Relaxed structures from a DFT study of interstitial O near the interface of amorphous HfO2 on amorphous Al2O3

They can include metastable forms and reference structures, such as a clean host or a free molecule. Learned potentials proposed many of the starting structures, and made any amorphous part.

A periodic cell (Al52Hf40O159, charge -1, net moment 1 μB), relaxed in HSE06:
251
Lattice="11 0 0 0 11 0 0 0 23.3476" pbc="T T T"
Al 3.287 7.115 0.022
O 0.752 4.495 0.176
Hf 0.032 6.526 0.341
Hf 1.199 9.426 0.32
Hf 4.687 2.269 0.425
O 9.69 3.041 0.523
O 3.74 5.413 0.509
O 7.199 7.282 0.536
O 2.427 0.119 0.557
Hf 8.15 1.85 0.811
Hf 4.503 9.929 0.974
Hf 8.069 8.951 1.053
O 1.755 7.512 1.165
O 10.087 8.279 1.228
O 4.445 7.797 1.259
O 8.501 10.99 1.407
O 7.432 4.998 1.602
O 1.038 1.923 1.71
O 6.305 9.796 1.746
O 5.028 3.746 1.933
Hf 5.247 5.817 1.917
O 4.44 1.144 2.01
O 10.138 5.568 2.011
Hf 0.032 3.718 2.165
O 1.157 9.674 2.373
O 7.065 1.782 2.639
O 3.562 9.926 2.734
Hf 2.435 0.71 2.773
O 1.585 4.437 3.051
Hf 2.692 8.089 3.15
O 8.335 9.07 3.167
Hf 8.415 5.297 3.338
O 3.717 6.332 3.268
Hf 10.483 8.685 3.269
O 10.4 10.801 3.319
Hf 7.277 10.877 3.361
O 9.497 3.465 3.533
O 6.524 6.444 3.494
Hf 5.309 2.655 3.653
O 0.955 7.375 3.866
O 3.507 1.893 4.119
O 9.344 7.052 4.123
O 7.053 3.972 4.343
O 1.417 0.779 4.493
O 4.536 4.313 4.54
Hf 2.633 5.053 4.561
O 6.196 9.71 4.619
O 8.715 0.489 4.675
Hf 7.409 7.929 4.73
Hf 8.345 2.496 5.047
O 3.162 8.485 5.039
O 6.373 1.601 5.176
O 10.662 9.114 5.276
Hf 10.735 0.138 5.388
O 1.864 3.468 5.543
Hf 5.79 5.508 5.669
O 7.791 6.019 5.679
O 5.678 7.504 5.837
Hf 10.813 7.166 5.989
Hf 4.637 9.277 6.01
O 4.145 0.239 6.082
Hf 2.615 1.598 6.083
O 10.282 2.054 6.107
O 10.207 5.134 6.092
O 1.565 6.035 6.062
O 8.282 8.699 6.267
O 1.393 0.025 6.827
O 3.966 5.566 6.784
O 4.304 2.808 6.896
O 8.203 3.242 6.864
Hf 0.725 4.153 7.053
Hf 5.614 1.264 7.196
Hf 8.546 5.183 7.437
O 1.065 8.163 7.366
O 9.879 10.685 7.433
O 7.696 0.93 7.547
O 6.417 5.007 7.546
Hf 7.92 9.937 7.644
O 5.87 10.16 7.671
O 1.62 2.436 7.835
Hf 2.692 6.934 7.759
O 9.672 7.011 7.77
O 3.788 8.675 7.889
Hf 9.453 1.832 8.037
Hf 0.643 9.938 8.309
O 10.13 3.837 8.392
Hf 4.78 4.16 8.412
O 1.524 5.37 8.458
O 3.884 0.824 8.677
O 5.921 2.49 8.85
O 4.127 5.95 9.349
O 0.035 0.84 9.367
O 8.411 9.255 9.405
Hf 4.315 9.967 9.436
O 8.46 5.526 9.488
Hf 2.208 1.66 9.62
O 3.226 3.529 9.675
O 2.132 10.344 9.713
Hf 9.458 7.366 9.817
O 0.022 8.695 9.908
O 8.909 2.216 9.96
O 2.27 7.318 9.987
O 5.797 8.495 10.053
Hf 2.224 5.225 10.34
O 5.901 0.013 10.393
Hf 9.603 4.083 10.502
O 0.814 3.789 10.569
Hf 5.532 2.006 10.786
O 5.596 4.041 10.844
Hf 4.54 7.181 10.916
O 10.545 6.068 10.999
Hf 7.262 9.633 11.075
O 3.686 1.49 11.246
Hf 10.207 0.864 11.269
Hf 1.529 8.912 11.333
O 3.647 9.005 11.252
O 8.402 7.881 11.485
O 1.273 1.454 11.604
O 8.281 0.288 11.753
O 8.26 4.471 12.028
O 3.23 5.959 12.043
O 6.155 6.532 12.049
O 10.158 2.718 12.103
Al 6.527 4.786 12.063
O 10.986 10.128 12.098
Al 0.86 3.179 12.237
O 6.457 2.066 12.634
Al 2.731 1.213 12.735
Al 10.755 6.287 12.752
O 1.125 7.46 12.833
Al 7.518 7.348 12.966
O 6.869 9.106 13.008
O 0.642 4.784 13.103
O 2.121 10.467 13.227
Al 8.116 1.345 13.287
O 2.229 2.914 13.368
O 9.087 6.342 13.568
Al 2.733 6.624 13.641
O 4.232 0.659 13.66
O 9.819 0.741 13.68
O 6.596 4.602 13.851
Al 0.326 10.675 13.862
Al 8.383 4.553 13.954
O 3.546 8.204 14.002
Al 5.629 1.564 14.139
O 8.627 2.816 14.272
Al 3.575 10.029 14.262
O 7.017 0.492 14.499
O 4.375 5.875 14.497
Al 1.513 4.085 14.679
O 6.763 7.308 14.74
Al 6.837 9.729 14.665
O 0.855 1.198 14.89
Al 10.206 2.111 14.901
Al 4.904 7.539 15.019
Al 5.395 4.618 15.117
O 1.945 5.834 15.078
O 10.815 9.639 15.213
O 10.823 3.805 15.34
O 5.181 9.511 15.289
O 5.232 2.808 15.361
O 8.223 9.184 15.624
O 8.424 5.195 15.798
O 3.061 10.8 15.783
Al 8.203 7.303 15.887
Al 2.184 1.336 16.033
O 2.393 3.188 15.989
O 9.973 7.077 16.215
O 9.634 1.211 16.317
Al 9.329 10.415 16.349
Al 10.233 5.173 16.434
Al 0.048 8.452 16.5
O 4.321 7.36 16.681
Al 2.252 6.243 16.813
O 5.847 4.881 16.871
Al 4.344 10.302 16.996
Al 5.503 2.4 17.131
O 1.61 7.909 17.154
O 5.289 0.732 17.324
Al 7.628 4.656 17.325
O 7.243 2.846 17.351
O 0.712 5.487 17.354
O 7.362 7.168 17.485
Al 8.505 1.65 17.559
O 10.357 9.699 17.635
O 8.014 10.973 17.608
O 2.471 1.536 17.742
Al 2.534 3.374 17.778
Al 5.621 7.627 17.812
O 9.589 4.369 17.94
O 3.182 5.17 17.888
O 5.531 9.345 18.027
O 2.953 10.052 18.198
O 4.4 3.163 18.388
Al 4.892 4.979 18.436
Al 2.102 8.644 18.691
Al 6.878 10.25 18.7
O 1.17 3.527 18.954
Al 0.155 5.026 19.033
O 9.127 2.047 19.125
O 7.619 5.122 19.06
Al 2.686 0.493 19.241
O 5.316 6.575 19.159
Al 10.695 10.364 19.247
Al 8.013 6.97 19.267
O 9.727 6.867 19.535
O 7.668 8.869 19.5
O 0.864 0.617 19.564
Al 8.817 3.834 19.582
O 0.666 8.966 19.694
O 3.051 7.901 19.937
O 1.117 6.24 19.955
O 6.706 0.416 20.099
Al 1.012 2.293 20.212
O 5.342 4.432 20.249
O 2.764 1.977 20.269
Al 3.979 3.204 20.376
O 9.465 10.795 20.401
Al 8.265 1.28 20.525
Al 0.007 7.528 20.494
O 3.776 10.624 20.531
O 10.269 4.2 20.551
O 7.818 3.035 20.833
Al 2.688 6.289 20.781
Al 5.726 6.085 20.967
O 7.253 6.99 20.967
O 2.976 4.508 21.112
Al 3.976 8.863 21.135
Al 7.255 8.72 21.207
Al 5.275 0.289 21.254
O 5.069 2.237 21.407
O 5.659 9.359 21.525
Al 6.379 3.487 21.629
O 4.313 6.944 21.698
O 0.497 2.396 21.926
O 0.067 8.057 22.211
Al 9.55 10.663 22.151
O 8.5 1.053 22.298
Al 10.387 3.864 22.368
O 6.418 5.094 22.37
O 1.923 6.314 22.412
O 8.403 9.334 22.411
O 9.444 5.508 22.74
O 3.078 8.929 22.755
Al 2.489 4.542 22.889
O 0.085 10.932 22.934
O 5.138 0.37 23.026
O 2.822 2.776 23.221
Al 1.356 1.522 23.317
O 6.608 2.725 23.288
Al 7.77 5.708 23.345

A periodic cell (Al52Hf40O159, charge -1, net moment 1 μB), relaxed in HSE06:
251
Lattice="11 0 0 0 11 0 0 0 23.3476" pbc="T T T"
Al 7.803 5.694 0.011
Al 3.339 7.146 0.036
O 0.773 4.495 0.147
Hf 0.072 6.53 0.258
Hf 1.221 9.481 0.334
Hf 4.7 2.25 0.449
O 2.421 0.157 0.532
O 9.681 3.048 0.518
O 3.785 5.429 0.531
O 7.16 7.236 0.588
Hf 8.179 1.814 0.836
Hf 4.57 9.977 1.033
O 10.08 8.207 1.145
Hf 8.094 8.907 1.061
O 1.77 7.588 1.163
O 4.444 7.796 1.357
O 8.597 10.929 1.382
O 7.473 4.956 1.607
O 0.998 1.93 1.678
O 6.368 9.793 1.825
Hf 5.356 5.752 1.883
O 4.431 1.081 1.999
O 5.069 3.696 1.964
O 10.201 5.62 1.997
Hf 0.068 3.753 2.162
O 0.893 9.842 2.33
O 7.102 1.683 2.711
O 3.435 9.894 2.676
Hf 2.324 0.676 2.753
O 1.645 4.404 3.042
Hf 2.911 7.955 3.088
Hf 10.674 8.336 3.154
O 8.497 8.983 3.155
O 3.901 6.224 3.332
Hf 8.44 5.242 3.369
Hf 7.56 10.816 3.41
O 9.555 3.512 3.547
O 6.591 6.431 3.501
Hf 5.284 2.563 3.702
O 1.177 7.178 3.692
O 9.482 0.796 3.785
O 3.454 1.793 4.104
O 9.438 6.937 4.175
O 7.094 3.923 4.326
O 1.261 0.781 4.435
O 4.512 4.195 4.6
Hf 2.604 5.085 4.604
O 6.333 9.658 4.655
Hf 7.473 7.887 4.754
Hf 8.383 2.409 5.014
O 3.247 8.408 4.987
O 10.749 9.134 4.985
O 6.324 1.671 5.292
O 8.414 0.221 5.36
Hf 10.675 0.108 5.459
O 1.849 3.467 5.536
Hf 5.766 5.497 5.602
O 7.784 5.966 5.694
O 5.761 7.507 5.878
Hf 2.569 1.559 6.048
O 1.405 6.053 6.045
Hf 4.67 9.259 6.003
O 4.123 0.207 6.093
O 10.108 5.091 6.13
Hf 10.544 7.168 6.093
O 10.296 2.057 6.177
O 8.58 8.508 6.259
O 3.88 5.611 6.673
O 1.363 10.991 6.795
O 4.197 2.748 6.905
O 8.169 3.132 6.864
Hf 0.646 4.094 7.02
Hf 5.586 1.248 7.252
O 0.913 8.196 7.327
O 6.323 4.943 7.477
Hf 8.456 5.064 7.479
Hf 7.934 9.915 7.49
O 9.896 10.658 7.462
O 5.884 10.1 7.614
Hf 2.546 6.952 7.686
O 1.6 2.394 7.832
O 3.725 8.662 7.849
O 7.634 0.877 7.861
O 9.625 6.865 7.861
Hf 9.406 1.801 8.099
Hf 4.635 4.156 8.312
O 10.072 3.814 8.424
O 1.567 5.263 8.383
Hf 0.64 9.952 8.351
O 3.884 0.774 8.694
O 5.834 2.569 8.859
O 4.086 5.96 9.326
O 8.307 9.195 9.281
O 0.029 0.829 9.391
Hf 4.298 9.9 9.438
O 8.371 5.472 9.537
Hf 2.221 1.658 9.62
O 3.201 3.522 9.686
O 2.129 10.318 9.743
Hf 9.392 7.35 9.837
O 2.042 7.281 9.856
O 10.921 8.738 9.906
O 8.915 2.213 10.03
O 5.793 8.472 10.043
Hf 2.182 5.257 10.304
O 5.849 0.001 10.41
Hf 9.586 4.082 10.542
O 0.78 3.83 10.584
Hf 5.518 2.036 10.796
Hf 4.637 7.089 10.912
O 5.529 4.044 10.993
O 10.491 6.087 11.026
Hf 7.259 9.663 11.026
O 3.607 8.856 11.184
Hf 10.227 0.868 11.303
O 3.688 1.5 11.257
Hf 1.49 8.849 11.292
O 8.386 7.922 11.488
O 1.287 1.479 11.603
O 8.299 0.269 11.755
O 3.199 6.017 12.001
O 10.176 2.719 12.149
O 8.277 4.463 12.096
Al 6.545 4.758 12.145
O 6.203 6.511 12.08
O 0.018 10.123 12.107
Al 0.872 3.202 12.244
O 6.486 2.055 12.643
Al 2.74 1.227 12.745
Al 10.737 6.297 12.774
O 1.11 7.464 12.842
Al 7.528 7.385 12.979
O 6.843 9.127 12.982
O 0.643 4.804 13.118
O 2.144 10.492 13.248
Al 8.128 1.334 13.301
O 2.237 2.933 13.378
O 9.078 6.382 13.595
Al 2.724 6.646 13.628
O 4.25 0.671 13.665
O 9.835 0.728 13.688
O 6.613 4.591 13.919
Al 0.357 10.669 13.87
Al 8.399 4.544 14.002
O 3.546 8.216 14.012
Al 5.65 1.566 14.147
O 8.636 2.801 14.303
Al 3.587 10.046 14.275
O 7.03 0.485 14.516
O 4.386 5.873 14.476
Al 1.522 4.102 14.687
O 6.765 7.339 14.743
Al 6.841 9.719 14.655
O 0.872 1.206 14.9
Al 10.225 2.11 14.906
Al 4.904 7.54 15.016
Al 5.379 4.609 15.143
O 1.963 5.85 15.081
O 10.843 9.637 15.222
O 10.834 3.814 15.348
O 5.187 9.515 15.301
O 5.233 2.792 15.389
O 8.243 9.185 15.608
O 8.449 5.201 15.811
O 3.09 10.826 15.799
Al 8.226 7.306 15.876
Al 2.201 1.354 16.041
O 2.406 3.206 15.998
O 9.995 7.081 16.226
O 9.662 1.211 16.327
Al 9.345 10.415 16.343
Al 10.259 5.183 16.45
Al 0.07 8.456 16.513
O 4.323 7.338 16.68
Al 2.29 6.256 16.817
O 5.857 4.884 16.884
Al 4.366 10.308 17.006
Al 5.524 2.388 17.156
O 1.636 7.918 17.166
Al 7.64 4.661 17.329
O 5.33 0.718 17.384
O 7.263 2.85 17.358
O 0.743 5.498 17.362
O 7.377 7.155 17.476
Al 8.524 1.65 17.56
O 10.365 9.702 17.637
O 8.03 10.974 17.602
O 2.5 1.551 17.75
Al 2.553 3.387 17.788
Al 5.633 7.61 17.806
O 3.206 5.171 17.901
O 9.614 4.375 17.951
O 5.542 9.326 18.021
O 2.979 10.064 18.209
O 4.425 3.163 18.409
Al 4.915 4.973 18.456
Al 2.133 8.655 18.699
Al 6.875 10.262 18.684
O 1.188 3.537 18.96
Al 0.172 5.035 19.038
O 9.139 2.047 19.132
O 7.635 5.12 19.065
Al 2.708 0.504 19.249
O 5.332 6.573 19.169
Al 10.707 10.375 19.245
Al 8.031 6.97 19.256
O 9.749 6.868 19.513
O 7.678 8.868 19.48
O 0.879 0.627 19.558
Al 8.834 3.833 19.586
O 0.688 8.98 19.678
O 1.14 6.242 19.973
O 3.069 7.917 19.963
O 6.724 0.423 20.097
Al 1.025 2.299 20.207
O 2.778 1.988 20.284
O 5.372 4.429 20.271
Al 4.002 3.207 20.396
O 9.473 10.789 20.406
Al 8.283 1.276 20.534
Al 0.027 7.542 20.463
O 3.795 10.639 20.545
O 10.283 4.209 20.551
Al 2.714 6.303 20.795
O 7.849 3.036 20.858
Al 5.753 6.082 20.98
O 7.28 6.986 20.968
O 3.006 4.524 21.128
Al 7.275 8.72 21.184
Al 4.001 8.883 21.156
Al 5.304 0.289 21.26
O 5.088 2.237 21.432
O 5.689 9.367 21.508
Al 6.408 3.474 21.661
O 4.351 6.953 21.718
O 0.502 2.402 21.914
O 0.099 8.059 22.169
Al 9.547 10.639 22.158
O 8.494 1.03 22.313
Al 10.392 3.856 22.362
O 6.438 5.086 22.399
O 1.972 6.333 22.439
O 8.408 9.299 22.413
O 9.461 5.511 22.729
O 3.159 8.954 22.797
Al 2.528 4.553 22.904
O 0.097 10.935 22.885
O 5.186 0.361 23.035
O 2.845 2.79 23.235
Al 1.36 1.546 23.295
O 6.635 2.7 23.323

A periodic cell (Al52Hf40O159, charge -2), relaxed in HSE06:
251
Lattice="11 0 0 0 11 0 0 0 23.3476" pbc="T T T"
Al 7.952 5.335 0.016
Al 3.309 7.223 0.073
Al 0.708 1.502 0.201
O 0.699 4.529 0.165
Hf 0.024 6.62 0.282
Hf 1.175 9.574 0.347
O 2.173 0.317 0.495
Hf 4.735 2.197 0.453
O 3.711 5.548 0.621
O 7.11 7.038 0.696
Hf 8.289 1.895 0.756
Hf 7.992 8.779 1.043
Hf 4.541 9.947 1.038
O 10.272 2.108 1.169
O 9.972 8.181 1.199
O 1.702 7.728 1.28
O 4.434 7.829 1.378
O 8.428 10.899 1.37
O 1.592 2.315 1.711
O 7.434 4.866 1.706
Hf 5.443 5.819 1.821
O 6.299 9.671 1.857
O 4.485 1.001 2.048
O 5.036 3.714 1.965
O 10.107 5.549 1.964
Hf 0.12 3.77 2.205
O 0.672 10.056 2.316
O 7.172 1.8 2.638
O 3.25 9.886 2.558
Hf 2.416 0.807 2.735
Hf 2.882 7.957 3.118
Hf 10.617 8.526 3.139
O 1.59 4.593 3.162
O 8.469 9.04 3.151
Hf 7.441 10.881 3.257
Hf 8.473 5.281 3.377
O 3.933 6.276 3.384
O 6.611 6.465 3.524
O 9.592 3.541 3.637
Hf 5.38 2.642 3.661
O 1.097 7.374 3.844
O 3.569 1.842 4.152
O 9.467 7.015 4.169
O 1.31 0.902 4.432
O 7.105 3.965 4.377
O 8.99 0.551 4.466
O 4.602 4.219 4.637
Hf 2.731 5.074 4.64
Hf 7.518 7.957 4.729
O 6.369 9.752 4.666
Hf 8.425 2.495 5.037
O 3.312 8.553 4.965
O 10.733 9.213 5.049
O 6.479 1.592 5.208
Hf 10.809 0.161 5.471
O 1.927 3.483 5.579
Hf 5.846 5.543 5.609
O 7.861 6.022 5.678
O 5.809 7.553 5.879
Hf 10.783 7.196 5.984
Hf 4.746 9.296 6.008
O 4.204 0.251 6.138
Hf 2.672 1.616 6.075
O 10.244 5.152 6.123
O 1.565 6.073 6.074
O 10.341 2.079 6.17
O 8.506 8.667 6.25
O 3.988 5.635 6.718
O 1.456 0.033 6.813
O 4.33 2.791 6.928
O 8.248 3.23 6.88
Hf 0.749 4.152 7.059
Hf 5.694 1.274 7.188
O 1.073 8.221 7.317
Hf 8.571 5.169 7.44
O 9.956 10.666 7.427
O 7.78 0.892 7.531
O 6.441 5.023 7.497
Hf 7.985 9.899 7.61
Hf 2.704 6.958 7.737
O 5.947 10.16 7.686
O 9.724 6.993 7.793
O 1.661 2.429 7.853
O 3.816 8.698 7.863
Hf 9.494 1.839 8.068
Hf 0.709 9.95 8.346
O 10.165 3.84 8.421
Hf 4.84 4.164 8.396
O 1.564 5.372 8.448
O 3.979 0.864 8.777
O 6.013 2.515 8.822
O 4.165 5.955 9.322
O 0.064 0.837 9.381
O 8.445 9.24 9.379
Hf 4.352 9.965 9.437
O 8.477 5.525 9.49
Hf 2.237 1.689 9.657
O 3.292 3.531 9.658
O 2.183 10.367 9.723
Hf 9.498 7.353 9.82
O 0.068 8.693 9.902
O 8.941 2.212 9.982
O 2.307 7.326 9.967
O 5.825 8.489 10.036
Hf 2.273 5.217 10.32
O 5.921 0.002 10.422
Hf 9.626 4.083 10.517
O 0.894 3.755 10.569
Hf 5.51 1.998 10.738
O 5.622 4.037 10.808
Hf 4.565 7.178 10.904
O 10.578 6.041 10.993
Hf 7.293 9.622 11.062
O 3.679 9.004 11.25
Hf 10.23 0.872 11.293
O 3.679 1.537 11.296
Hf 1.56 8.905 11.364
O 8.431 7.869 11.472
O 1.283 1.439 11.636
O 8.305 0.271 11.735
O 8.266 4.456 12.017
Al 6.533 4.767 12.05
O 3.247 5.952 12.019
O 6.177 6.517 12.023
O 10.197 2.744 12.107
O 0 10.111 12.089
Al 0.902 3.185 12.256
O 6.451 2.035 12.585
Al 2.731 1.197 12.773
Al 10.771 6.269 12.753
O 1.133 7.447 12.818
Al 7.535 7.329 12.953
O 6.887 9.086 12.98
O 0.688 4.788 13.108
O 2.12 10.43 13.231
Al 8.108 1.321 13.268
O 2.242 2.898 13.408
O 9.099 6.322 13.54
O 9.836 0.742 13.637
Al 2.743 6.57 13.643
O 4.232 0.607 13.654
O 6.587 4.576 13.83
Al 0.326 10.651 13.867
Al 8.374 4.536 13.954
O 3.527 8.167 13.982
Al 5.627 1.529 14.089
O 8.617 2.792 14.242
Al 3.575 9.99 14.274
O 7.01 0.453 14.458
O 4.374 5.836 14.451
Al 6.817 9.688 14.647
Al 1.518 4.067 14.728
O 6.75 7.292 14.71
O 0.852 1.171 14.892
Al 10.202 2.102 14.882
Al 4.881 7.501 15.006
Al 5.387 4.581 15.113
O 1.956 5.813 15.101
O 10.794 9.605 15.195
O 5.246 2.755 15.312
O 10.803 3.8 15.324
O 5.162 9.454 15.256
O 8.198 9.159 15.615
O 8.402 5.192 15.761
O 3.052 10.785 15.79
Al 8.165 7.283 15.891
O 2.36 3.156 16.036
Al 2.157 1.321 16.07
O 9.937 7.075 16.213
O 9.615 1.185 16.273
Al 9.3 10.392 16.341
Al 10.209 5.175 16.434
Al 0.028 8.439 16.512
O 4.222 7.289 16.649
O 5.821 4.909 16.835
Al 2.278 6.236 16.846
Al 4.281 10.271 17.035
Al 5.525 2.311 17.075
O 1.59 7.907 17.172
O 5.357 0.624 17.32
O 7.251 2.823 17.291
Al 7.573 4.658 17.291
O 0.68 5.512 17.358
Al 8.504 1.628 17.532
O 7.288 7.114 17.457
O 10.354 9.721 17.617
O 7.994 10.952 17.573
O 2.45 1.493 17.777
Al 5.523 7.511 17.809
Al 2.583 3.324 17.857
O 9.523 4.375 17.902
O 3.132 5.139 17.959
O 5.441 9.243 17.991
O 4.441 3.117 18.176
O 2.904 10.065 18.235
Al 4.837 4.837 18.506
Al 6.775 10.241 18.605
Al 2.042 8.66 18.714
O 1.111 3.506 18.948
Al 0.15 5.029 19.029
O 7.529 5.078 19.041
O 9.161 1.992 19.093
O 5.238 6.469 19.169
Al 7.915 6.945 19.249
Al 10.656 10.389 19.246
Al 2.652 0.519 19.304
O 7.563 8.849 19.422
Al 8.752 3.793 19.516
O 9.618 6.959 19.531
O 0.824 0.631 19.628
O 0.608 8.988 19.682
O 6.667 0.353 20.043
O 1.001 6.31 20.002
O 2.998 7.948 19.978
O 2.714 2.053 20.285
Al 0.95 2.313 20.259
O 5.115 4.357 20.408
O 9.383 10.714 20.386
Al 8.213 1.228 20.469
O 10.182 4.261 20.466
Al 10.882 7.597 20.517
O 3.726 10.651 20.555
O 7.68 2.945 20.652
Al 2.577 6.388 20.819
O 7.134 6.974 20.917
Al 3.738 3.218 21.038
Al 5.65 6.025 21.02
O 2.705 4.662 21.131
Al 7.17 8.694 21.119
Al 5.266 0.276 21.24
Al 3.931 8.907 21.169
O 5.106 2.111 21.417
O 5.615 9.361 21.492
Al 6.371 3.406 21.64
O 4.268 6.972 21.747
O 0.382 2.47 21.971
Al 9.399 10.557 22.136
Al 10.32 4.025 22.242
O 0.098 8.231 22.207
O 8.423 1.005 22.258
O 6.45 5.032 22.384
O 8.272 9.221 22.41
O 1.894 6.473 22.52
O 9.537 5.91 22.573
O 3.13 9.018 22.839
O 3.262 3.11 22.868
O 10.883 10.919 22.935
O 5.107 0.29 23.033
Al 2.471 4.701 22.959
O 8.851 3.691 23.138
O 6.569 2.645 23.318
